Within r2SCAN+rVV10, Ba<sub>2</sub>ZnN<sub>2</sub> (No. 139) is found to have a magnetic moment per atom of 0.00 μB/atom. Rb<sub>2</sub>YbI<sub>2</sub>Cl<sub>2</sub> (No. 139) was studied in r2SCAN+rVV10, where its magnetic moment per atom equals 0.00 μB/atom.